Computed values

compound & symmetry & system & lab value & method & result \\
\hline
triclinic zinc molybdate & - & - & density = 4.34 g/cm³ & r²SCAN & mass density 4.34 g/cc; E_compound − E_competing phases -24 meV/atom; cohesive energy of the solid 5.06 eV atom⁻¹ \\
monoclinic MoGeAs & C2/m, No. 12 & - & - & r²SCAN & mass density 7.97 g/cc; E_compound − E_competing phases 34 meV/atom; cohesive energy of the solid 4.30 eV atom⁻¹; N(EF) 0.25 per eV per atom \\
hexagonal Pr3Ni13B2 & P6/mmm, No. 191 & - & - & r²SCAN & mass density 8.48 g/cc; E_compound − E_competing phases 3 meV/atom; N(EF) 0.52 per eV per atom \\
orthorhombic magnesium heptaboride (MgB7) & Imma, No. 74 & - & density = 2.59 g/cm³ (MgAlB14 type, powder) & GGA-PBEsol & mass density 2.66 g/cc; E_compound − E_competing phases -36 meV/atom \\
tetragonal AgIn2AsTe2 & I-4m2, No. 119 & - & - & r²SCAN & mass density 5.76 g/cc; E_compound − E_competing phases 11 meV/atom; cohesive energy of the solid 2.88 eV atom⁻¹ \\
Dy5Hf3N8 & R-3m & - & - & r²SCAN & mass density 11.46 g/cc; E_compound − E_competing phases 6 meV/atom; N(EF) 0.20 per eV per atom \\
Sr16RuSi7O32 & P1 & - & - & r2SCAN0 & mass density 4.70 g/cc; E_compound − E_competing phases 34 meV/atom \\
NbS3-HP & P21/m & - & NbS3 (distorted ZrSe3 type, P-1): density = 4.143 g/cm³ & rev-vdW-DF2 & mass density 4.21 g/cc; E_compound − E_competing phases -47 meV/atom; N(EF) 0.12 per eV per atom \\
hexagonal CaCuAs & P63/mmc, No. 194 & - & - & r²SCAN & mass density 4.99 g/cc; E_compound − E_competing phases -92 meV/atom; cohesive energy of the solid 3.90 eV atom⁻¹ \\
orthorhombic ordered Mg0.5Hg0.5Se & Pmn21, No. 31 & - & - & r²SCAN & mass density 5.73 g/cc; E_compound − E_competing phases 16 meV/atom; cohesive energy of the solid 2.66 eV atom⁻¹ \\
Ru2Sn3 & I-42m & - & - & r²SCAN & mass density 7.95 g/cc; E_compound − E_competing phases 179 meV/atom; cohesive energy of the solid 4.41 eV atom⁻¹; N(EF) 0.85 per eV per atom \\
MoZn3 & Pm-3m & - & - & r²SCAN & mass density 8.66 g/cc; cohesive energy of the solid 2.59 eV atom⁻¹; N(EF) 0.213 per eV per atom \\
Pb15Tm8CdSb8O48 & P1 & - & - & r2SCANh & mass density 9.41 g/cc; E_compound − E_competing phases 27 meV/atom \\
cubic Sm3TmO6 & Ia-3, No. 206 & - & - & r2SCAN+rVV10 & mass density 7.63 g/cc; E_compound − E_competing phases 12 meV/atom \\
orthorhombic Y3Ni4P4 & Immm, No. 71 & - & - & r²SCAN & mass density 6.12 g/cc; E_compound − E_competing phases 12 meV/atom; cohesive energy of the solid 5.28 eV atom⁻¹; N(EF) 0.40 per eV per atom \\
cubic LaMn3V4O12 & Im-3, No. 204 & - & - & r2SCAN+U & mass density 5.54 g/cc \\
Y2MoTe3O12 & Pnma & - & - & r2SCAN+rVV10 & mass density 5.64 g/cc; E_compound − E_competing phases -26 meV/atom; cohesive energy of the solid 5.38 eV atom⁻¹ \\
Cu8Cd3ZrSn4Te8Se8 & Imm2 & - & - & r2SCAN+rVV10 & mass density 5.87 g/cc; E_compound − E_competing phases 108 meV/atom; cohesive energy of the solid 3.41 eV atom⁻¹; N(EF) 0.22 per eV per atom \\
L12 ScPd3 & Pm-3m & no spin & - & r²SCAN & mass density 9.64 g/cc; cohesive energy of the solid 4.95 eV atom⁻¹; N(EF) 0.592 per eV per atom \\
hexagonal KCaPt6B2 & P6/mmm, No. 191 & - & - & r2SCAN+rVV10 & mass density 13.78 g/cc; E_compound − E_competing phases 5 meV/atom; cohesive energy of the solid 5.82 eV atom⁻¹; N(EF) 0.25 per eV per atom \\
TlNd4Te3 & I4/mmm & - & - & r2SCAN+rVV10 & mass density 7.59 g/cc; E_compound − E_competing phases -11 meV/atom; N(EF) 0.31 per eV per atom \\
orthorhombic ScRuAl & Cmcm, No. 63 & - & - & r²SCAN & mass density 5.77 g/cc; E_compound − E_competing phases 51 meV/atom; cohesive energy of the solid 5.28 eV atom⁻¹; N(EF) 0.70 per eV per atom \\
zircon-type scandium vanadate & I41/amd, No. 141 & - & density = 3600 kg/m³ & r2SCAN+U & mass density 3.77 g/cc; E_compound − E_competing phases -53 meV/atom \\
monoclinic AgSn11O24 & P2/m, No. 10 & - & - & r²SCAN & mass density 6.85 g/cc; E_compound − E_competing phases 51 meV/atom; cohesive energy of the solid 4.64 eV atom⁻¹ \\
tetragonal Zr4CN & I41md, No. 109 & - & - & r²SCAN & mass density 6.49 g/cc; E_compound − E_competing phases 33 meV/atom; cohesive energy of the solid 6.89 eV atom⁻¹; N(EF) 0.62 per eV per atom \\
orthorhombic RbPrCdTe3 & Cmcm, No. 63 & - & - & r2SCAN+rVV10 & mass density 5.40 g/cc; E_compound − E_competing phases 0 meV/atom \\
triclinic Cu7Cr8VO32 & P-1, No. 2 & - & - & r2SCAN+U & mass density 4.20 g/cc; E_compound − E_competing phases 46 meV/atom; N(EF) 0.16 per eV per atom \\
monoclinic sodium hexathiohypodiphosphate (Na4P2S6) & C2/m, No. 12 & - & - & r²SCAN & mass density 2.13 g/cc; E_compound − E_competing phases -51 meV/atom; cohesive energy of the solid 3.41 eV atom⁻¹ \\
CsPt2Se3 & R-3m & - & - & r2SCAN+rVV10 & mass density 7.55 g/cc; E_compound − E_competing phases -33 meV/atom; cohesive energy of the solid 4.28 eV atom⁻¹ \\
Ba3Ho4O9 & R32 & - & - & r2SCAN+rVV10 & mass density 7.61 g/cc; E_compound − E_competing phases 24 meV/atom \\
orthorhombic NiSn2 & Pnnm, No. 58 & - & - & r²SCAN & mass density 7.83 g/cc; E_compound − E_competing phases 72 meV/atom; cohesive energy of the solid 3.79 eV atom⁻¹; N(EF) 0.39 per eV per atom \\
tetragonal MgCdSi2As4 & I-4, No. 82 & - & - & r2SCAN+rVV10 & mass density 4.37 g/cc; E_compound − E_competing phases -1 meV/atom; cohesive energy of the solid 3.43 eV atom⁻¹ \\